Calculated properties

Formula & Symmetry & Case & Method & Result \\
\hline
TiN & Fm-3m & S trapped at a vacancy of N, S next to 6 Ti & r2SCAN & shortest S-Ti distance 2.32 Å; distance of S from the nearest ideal N site (a vacated one) 0.00 Å \\
TiSi$_{2}$ (titanium disilicide) & Fddd & V_Si–S complex, sulfur with 5 Ti and 7 Si in its coordination shell & r2SCAN & shortest S-Ti distance 2.48 Å; shortest S-Si distance 2.64 Å; distance of S from the nearest ideal Si site (a vacated one) 0.03 Å \\